bare TiN (100) substrate, Cl atom (in Cl4Ta; bonded to Ta, and to Ti of the surface; one of 4 alike) of the adsorbed product of the step TaCl5 → TaCl4* + Cl*, coverage = 0.86/nm2; RPBE ΔSCF on r2SCAN+rVV10 geometries (remark: its lab check passed, but had no case like this; the product may have lower forms); BE(Cl 2p3/2) relative to the Fermi edge with single-line experimental calibration: 199.46 eV
bare C54-TiSi2(001), Cl atom (in Cl2Sn; bonded to Sn, and to Ti of the surface; one of 2 alike) of reacted SnCl4 (split into Cl2Sn (on Si and Ti) and 2 × Cl (on Ti)), coverage 0.64 per nm²; r2SCAN ΔSCF on r2SCAN+rVV10 geometries (remark: its lab check passed, but had no case like this; the thin slab distorts; the surface is metastable, as it has a lower form; other products may be lower); BE(Cl 2p3/2) relative to the Fermi edge with single-line experimental calibration: 198.44 eV
hydroxylated m-HfO$_2$(-111) with terminal and bridging OH coverages of 2.3 and 2.3 nm⁻², Cl atom (bonded to W; accepting an H bond from O; one of 2 alike) of intact adsorbed WCl6, coverage = 0.76/nm2; PBEsol ΔSCF on r2SCAN+rVV10 geometries (remark: its lab check passed, but had no case like this; at best metastable, as a reacted form is lower; a bond of the surface opens; less sure, as electrons probably drifted into a level that the hole pulls down); E$_B$(Cl 2p3/2) (adsorbate-free surface E$_{vac}$ = 0, calibrated to one experimental line): 204.13 eV
Cl/Si(100)-(2×1) (1 ML, one Cl per dimer atom), surface Cl atom (bonded to Si, and to Al of the adsorbate; 0.2 Å below the adsorbate-free surface's top heavy atom) beside intact adsorbed AlHMe2, coverage = 0.85/nm2; r2SCAN ΔSCF on r2SCAN+rVV10 geometries (remark: its lab check passed, but had no case like this; at best metastable, as a reacted form is lower); E$_B$(Cl 2p3/2) (adsorbate-free surface E$_{vac}$ = 0, calibrated to one experimental line): 205.12 eV
H/Ge(100)-(2×1) (1 ML, one H per dimer atom), Cl atom (bonded to Ge of the surface) of the adsorbed product of the step Ge-H* + BCl3 → Ge-Cl* + BHCl2, coverage = 0.78/nm2; PBEsol ΔSCF on r2SCAN+rVV10 geometries (remark: the product may have lower forms); E$_B$(Cl 2p3/2) (adsorbate-free surface E$_{vac}$ = 0, calibrated to one experimental line): 203.08 eV
amorphous Ta$_2$O$_5$ with 4.7 OH groups/nm², Cl atom (in AlCl2; bonded to Al; accepting an H bond from O) of the adsorbed product of the step O-H* + AlCl3 → O-AlCl2* + HCl, coverage = 0.79/nm2; r2SCAN ΔSCF on r2SCAN+rVV10 geometries (remark: its lab check passed, but had no case like this; one small patch, and a learned potential made the glass; the surface is metastable, as it has a lower form; the product may have lower forms); E$_B$(Cl 2p3/2) (adsorbate-free surface E$_{vac}$ = 0, calibrated to one experimental line): 203.14 eV
Cl-terminated Si$_{0.5}$Ge$_{0.5}$(100)-(2×1) (one Cl per dimer atom), Cl atom (bonded to Si of the surface; Cl-surface Si 2.11 Å) of reacted Cl2 (split into 2 × Cl (on Si)), coverage = 0.82/nm2; HSE06 ΔSCF on r2SCAN+rVV10 geometries (remark: one random arrangement of the alloy; other products may be lower); E$_B$(Cl 2p3/2) (adsorbate-free surface E$_{vac}$ = 0, calibrated to one experimental line): 204.73 eV
bare CoSi2(111), ending in a Si-Co-Si trilayer, Cl atom (bonded to Si of the surface) of reacted WCl6 (split into Cl5W (on Co and Si) and Cl (on Si)), coverage 0.91 per nm²; r2SCAN ΔSCF on r2SCAN+rVV10 geometries (remark: its lab check passed, but had no case like this; other products may be lower); BE(Cl 2p3/2) relative to the Fermi edge with single-line experimental calibration: 198.28 eV
bare β-Ga2O3(010), Cl atom (in AlCl2; bonded to Al, and to Ga of the surface) of reacted AlCl3 (split into AlCl2 (on Ga and O) and Cl (on Ga)), coverage 0.73 per nm²; PBEsol ΔSCF on r2SCAN+rVV10 geometries (remark: its lab check passed, but had no case like this; the surface is metastable, as it has a lower form; other products may be lower); E$_B$(Cl 2p3/2) (adsorbate-free surface E$_{vac}$ = 0, calibrated to one experimental line): 205.91 eV
amorphous InGaZnO$_4$ capped with amorphous SiO$_2$ (model no. 2), added Cl atom (bonded to 2 Ga at 2.26 to 2.48 Å with an angle of 120°; 6.4 Å into the amorphous InGaZnO4 from the interface) at an O vacancy with added Cl (charge +1; 6.4 Å into the amorphous InGaZnO4 from the interface) in a stack; HSE06 ΔSCF (remark: atoms' shifts narrowly missed their lab check; one small model of the interface; includes a wider rearrangement of the stack); Cl 2p3/2 core-level binding energy referenced to the a-InGaZnO$_4$ VBM (calibrated against one experimental line): 197.44 eV
amorphous InGaZnO$_4$ with 6.9 OH groups/nm², Cl atom (in Cl2Si; bonded to Si; one of 2 alike) of the adsorbed product of the step O-H* + O-SiCl3* → (O)2SiCl2* + HCl (earlier: SiCl4 binds at O-H and loses Cl as HCl), coverage = 0.86/nm2; HSE06 ΔSCF on r2SCAN+rVV10 geometries (remark: its lab check passed, but had no case like this; one small patch, and a learned potential made the glass; the surface is metastable, as it has a lower form; the product may have lower forms); E$_B$(Cl 2p3/2) (adsorbate-free surface E$_{vac}$ = 0, calibrated to one experimental line): 204.89 eV
SiO$_2$(101) (α-cristobalite, single SiOH: 4.9 nm⁻²), Cl atom (in Cl2HO3Si; bonded to Si; one of 2 alike) of the adsorbed product of the step O-SiHCl2* + O3 → O-SiCl2(OOOH)* (earlier: SiHCl3 binds at O-H and loses Cl as HCl), coverage = 0.61/nm2; r2SCAN ΔSCF on r2SCAN+rVV10 geometries (remark: its lab check passed, but had no case like this; the product may have lower forms); E$_B$(Cl 2p3/2) (adsorbate-free surface E$_{vac}$ = 0, calibrated to one experimental line): 206.07 eV